We ran r2SCAN on La3Fe4Ga4 [I-43m] and found that its bulk modulus is 75 GPa.